Formula	Space group	System	Theory	Result
La8As4PSe3	R-3m	-	mBEEF	electronic density of states near the Fermi level (within about 0.4 eV) 0.378 states/eV per atom
ScPd4CuGa2	P4/mmm	neutral Cu vacancy, 32-atom cell	r2SCAN	electronic density of states near the Fermi level (within about 0.4 eV) 0.487 states/eV per atom
Mg2Ni3Si Laves phase	-	neutral nitrogen in an interstitial position (N_i), 24-atom cell	BLYP	electronic density of states near the Fermi level (within about 0.4 eV) 0.454 states/eV per atom
YIr2Si2	P4/nmm	-	r2SCAN	electronic density of states near the Fermi level (within about 0.4 eV) 0.439 states/eV per atom
La3Cu8Zn	P3m1	neutral La vacancy (next to 12 Cu, 1 La and 3 Zn), 36-atom cell	HISS	electronic density of states near the Fermi level (within about 0.4 eV) 0.410 states/eV per atom
Y2AgGe2	P4/mbm	-	r2SCAN+SOC	electronic density of states near the Fermi level (within about 0.4 eV) 0.405 states/eV per atom
Fe6Co5NiPt2	Amm2	-	EV93	electronic density of states near the Fermi level (within about 0.4 eV) 0.818 states/eV per atom; spin polarization near the Fermi level -62.38 %; highest spin magnetic moment among all atomic sites 2.826 μ_B
diniobium carbide (Nb2C)	P-3m1	substitutional iron impurity at the niobium site (Fe_Nb), 1 in 18	PBEsol	electronic density of states near the Fermi level (within about 0.4 eV) 0.535 states/eV per atom
Sn5Te6	C2/m	substitutional phosphorus impurity at the tellurium site (P_Te) (site 1 of 3), 1 in 18	HSE06	electronic density of states near the Fermi level (within about 0.4 eV) 0.457 states/eV per atom
Ti5Pt3	P-4m2	neutral Ti vacancy (6-fold site), 32-atom cell	HSE06	electronic density of states near the Fermi level (within about 0.4 eV) 0.594 states/eV per atom
Hf2VC3	P-3m1	substitutional nitrogen impurity at the carbon site (N_C) (next to 3 Hf and 3 V), 1 in 12	PBEsol	electronic density of states near the Fermi level (within about 0.4 eV) 0.340 states/eV per atom
Nb5Al	C2/m	substitutional tin impurity at the aluminum site (Sn_Al), 1 in 4	LDA	electronic density of states near the Fermi level (within about 0.4 eV) 0.917 states/eV per atom